Crystal; Space group; System; Theory; Remark; Hole barrier height Φh from GaAs (HSE06, most stable facet) [eV]
GaAlTeO6; P42nm; (101)-oriented surface, against: GaAs; band alignment (HSE06, as a correction to r²SCAN+rVV10); about 0.9 eV more on a face of like energy; 3.01